Calculated properties

Calculations on Tl2HfBr6 (R-3, no. 148) with r²SCAN+rVV10 yield a distance to the next valence band of 0.08 eV. Calculations on BiCrHfO6 (P4_2nm, no. 102) with r²SCAN+U yield a field gradient Vzz (Bi) of -11.3 ×10²¹ V/m², a field gradient's asymmetry (Bi) of 0.86, a quadrupole coupling size (Bi) of 115 MHz, a highest NQR line (Bi) of 18.0 MHz, a field gradient Vzz (Cr) of 1.17 ×10²¹ V/m² and a field gradient's asymmetry (Cr) of 0.90. Calculations on Ca2Pd2Zn (Immm, no. 71) with r²SCAN yield a formation energy of -0.7 eV/atom. Calculations on C16H20Cl2NiO10 (P-1) with r²SCAN+rVV10 yield an elastic constant (C44) of 6.0 GPa, an elastic constant (C55) of 16.0 GPa, an elastic constant (C66) of 7.4 GPa, an elastic constant (C14) of -4.9 GPa, an elastic constant (C15) of -9.1 GPa and an elastic constant (C16) of 4.8 GPa.